Computed values

With r²SCAN, we obtain for As_Si at the CoSi2(111)/3C-SiC(111) coincidence interface with Si termination on both sides (one solute per 1.10 nm² of interface, lattice-matched at 9:13 surface cells with a 13.9° twist, mismatch strain of 1.5% and 1.5% taken up by SiC) (remark: not checked against measurements; an idealized interface, with no sites tried inside the SiC) a segregation energy at the most stable site, relative to a substitutional site in bulk CoSi2 (negative = favorable segregation) of -0.72 eV.
With r²SCAN+rVV10, we obtain for the band of the umbrella of CH3 bonded to C (mixed with the wag of CH2 bonded to C and N; 4 modes per cell) at the reacting site after the step Hf(NEtMe)4 → Hf(NEtMe)3* + NEtMe* on bare α-quartz SiO2(0001), closed by siloxane bridges (cell covering 1.4 square nanometres) (remark: such values missed their lab check in r2SCAN+rVV10; the product may have lower forms) a lower end of the band's harmonic frequency range of 1380 cm-1 and a highest harmonic normal-mode frequency within the band of 1404 cm-1.
With rev-vdW-DF2, we obtain for the loss of one H atom from adsorbed CH2CHCH2 to the Al/Rh-terminated RhAl(110) surface, leaving CH2CHCH* and H* (remark: this method missed its lab check) an ETS − EIS, with the adsorbed reactant as initial state of 1.05 eV.
Calculations on the reaction Si-H* + Zr(NMe2)4 → Si-Zr(NMe2)3* + HNMe2 (ligand exchange on a hydrogen-ended surface) on H-saturated Si(100)-(2×1) dimer surface, one H per dimer atom (cell cross-section 1.18 nm² parallel to the surface) with ωB97M-V//r²SCAN+rVV10 (remark: not checked against measurements) yield a binding energy before reaction (negative if bound) of -0.80 eV, a ΔE_rxn from the separated reactants to the separated products of -0.31 eV, a ΔE_rxn from the separated reactants to the adsorbed products, prior to desorption of -0.85 eV and a desorption energy of the gas-phase product of 0.54 eV.
Calculations on the elementary step CH3C(O)NCH* + * → CH3C(O)NC* + H* on Ru(10-15) with optB88-vdW//rev-vdW-DF2 (remark: the same calculation in rev-vdW-DF2 missed its lab check) yield an ETS − EIS, with the adsorbed reactant as initial state of 0.49 eV.
With HSE06 on r²SCAN geometries, we obtain for a Zn atom (bonded to 3 O and 1 H; to 4 O without the defect; 1.74 Å from the defect) at interstitial H (charge -1; as H on metal; nearest metals Ga at 1.6 Å, Zn at 1.7 Å, Ga at 2.5 Å, Ga at 3.0 Å and In at 3.0 Å) in amorphous 2:3:1 indium-gallium-zinc oxide (remark: such values missed their lab check; a learned potential made the glass; usually not the lowest form at this charge; includes a lasting rearrangement of the glass) a ⁶⁷Zn quadrupole coupling C_Q (eQV_zz/h) of 23.3 MHz.
Calculations on a Ga atom (bonded to 4 O; 3.09 Å from the defect) at an O vacancy holding two H (charge 0; as two H on metals; the missing O was bonded to 2 In and 2 Zn; nearest metals Zn at 2.1 Å, In at 2.2 Å, Zn at 2.6 Å, In at 3.2 Å and Ga at 3.4 Å) in low-density a-InGaZnO4 model with ρ = 5.24 g·cm⁻³ with HSE06 on r²SCAN geometries (remark: such values missed their lab check; a learned potential made the glass; includes a lasting rearrangement of the glass) yield a C_Q(⁷¹Ga) of 15.3 MHz.
With transition-state theory on r²SCAN+rVV10, we obtain for the reaction Si-Si + HF → Si-F + H-Si of one molecule with one Si-Si bond in Si-rich a-SiN:H with 13 at.% H (Si52N56H16 model) (one bond selected for low TS energy, r = 2.6 Å, CN(attacked Si) = 2 N + 2 Si, CN(leaving Si) = 1 N + 3 Si, angles to the bond at the leaving atom 109°, 112° and 126°) (remark: not checked against measurements; the glass is a bond-switching model; no tunnelling or back reaction) a log10 of the attempt frequency in s⁻¹ at 900 °C, including the zero-point energy factor of 12.8.
With GGA-PBEsol, we obtain for Zn+Ti co-substituted rocksalt AlN (cation-site fractions: 25% Zn, 25% Ti) (fully relaxed, single Al24Zn12Ti12N48 SQS) (remark: the same calculation in r2SCAN+rVV10 missed its lab check) a total energy difference with respect to the wurtzite phase of 155.7 meV per formula unit.
With PBEsol on HSE06 geometries, we obtain for a Co_i center in wurtzite GaN [P6_3mc] (charge +2, spin 3/2, about C3v symmetry, nucleus: N with 4 Ga at 2.00 to 2.09 Å and 1 Co at 2.04 Å, 2.04 Å from the atom with the most spin, mean of 3 alike) (remark: the sign means little, as η is near 1) a ¹⁴N quadrupole coupling constant e²qQ/h of -0.67 MHz.
With ωB97M-V/SMD//B3LYP-D4, we obtain for the first intermediate on the reaction path for Si–Sn cleavage by OH⁻(aq) in SiGeSn modeled as the SiF3-SnH3 cluster (3 further explicit waters, etchant at 1 mol/L, associative path; at this point: adduct) a Wiberg bond order between the central Si and the leaving Sn of 0.84, an intrinsic atomic orbital (IAO) charge on the Si center of 1.63 e, an intrinsic atomic orbital (IAO) charge of the departing tin of 0.34 e and a Si–O Wiberg index for the newly created bond of 0.70.
With r²SCAN, we obtain for an O atom (neighbours Zn at 1.94 Å (which has 4 O), Zn at 1.95 Å (4 O), Zn at 2.01 Å (4 O), Zn at 2.03 Å (4 O); 2.41 Å from the defect) at interstitial H (charge 0; as H on metal; nearest metals Zn at 1.7 Å, Zn at 1.7 Å, Zn at 2.5 Å, Zn at 2.9 Å and Zn at 3.0 Å) in amorphous indium-zinc oxide (1:5 In:Zn) (remark: a learned potential made the glass; the structure isn't a minimum in HSE06; this form is never the stable one in HSE06) an atomic s spin population ρs in the PAW sphere of 0.003 electrons and a p-orbital spin population in the atom's PAW sphere of 0.093 electrons.
With scalar-relativistic LDA, we obtain for an isolated pair of neutral C and Sr atoms (lowest electronic state found, relative to the separate atoms) (remark: not checked against measurements) a two-body interaction energy at 0.125 Å separation of 10654.3 eV, a two-body interaction energy at 0.15 Å separation of 7681.0 eV, a two-body interaction energy at 0.2 Å separation of 4451.0 eV, a two-body interaction energy at 0.25 Å separation of 2879.2 eV, a two-body interaction energy at 0.3 Å separation of 1953.3 eV and a two-body interaction energy at 0.35 Å separation of 1344.9 eV.
Calculations on CHCHCHCHCHO* + O* -> CHCCHCHCHO* + OH* on Mo (110) with RPBE//rev-vdW-DF2 (remark: not checked against measurements) yield a reaction energy with each species adsorbed separately of 0.43 eV.
With HSE06-D3//r²SCAN+rVV10, we obtain for NH3 adsorbed on hydroxylated hexagonal La2O3(0001) with 10.0 OH per nm² (molecular adsorbate, areal density 0.83 nm⁻²) (remark: not checked against measurements; one of several forms of this termination; the surface is metastable, as it has a lower form; a bond of the surface opens) an adsorption energy E_ads (negative = exothermic) of -0.70 eV.
With r²SCAN, we obtain for wurtzite-structure ZnO with 8.33% cation-site occupancy by aluminum and 4.17% charge-compensating metal-site vacancies (fully relaxed, single Zn42Al4O48 SQS, single domain) (remark: not checked against measurements) an e33 piezoelectric coefficient of 1.26 C/m2, an e31 piezoelectric coefficient of -0.59 C/m2, an e15 piezoelectric coefficient of -0.47 C/m2 and a piezoelectric modulus e31,f of a laterally clamped film of -1.22 C/m2.